Calculated properties

- atomic N adsorbed on α-cristobalite SiO2(101) with 4.9 Si-CH3 per nm², surface coverage 0.61 /nm²: RPBE-D3//r²SCAN+rVV10 (remark: not checked against measurements; at best metastable, as a reacted form is lower in r2SCAN+rVV10) adsorbate binding energy E_b (more negative = stronger binding) -0.08 eV, adsorption energy using one-half the total energy of free N2 as the zero 4.97 eV
- BH3/Si(111):H, with each top-layer Si bonded to a single H, adsorbed without dissociation, 0.87/nm²: RPBE-D3//r²SCAN+rVV10 (remark: not checked against measurements; counts from the monomer, though the vapour can be largely dimers) adsorbate binding energy E_b (more negative = stronger binding) -0.76 eV
- Ru(cymene)(chd) adsorbed on Ru(0001) precovered with 5.7 NH per nm², 1.59 nm² cell, chd: 1,3-cyclohexadiene, cymene: p-cymene: optB88-vdW//rev-vdW-DF2 (remark: the same calculation in rev-vdW-DF2 missed its lab check on clean surfaces) adsorption energy ΔE_ads (exothermic negative) -1.39 eV
- PH2(tBu) adsorbed on hydroxylated α-Al2O3(0001), with 15.3 bridging OH per nm², adsorbed without dissociation, 0.73/nm²: r²SCAN+rVV10 (remark: not checked against measurements) adsorbate binding energy E_b (more negative = stronger binding) -0.53 eV
- octafluorocyclobutane adsorbed on amorphous HfO2 with 6.7 OH per nm², adsorbed without dissociation, 0.84/nm²: RPBE-D3//r²SCAN+rVV10 (remark: not checked against measurements; one small patch, and a learned potential made the glass) adsorbate binding energy E_b (more negative = stronger binding) -0.37 eV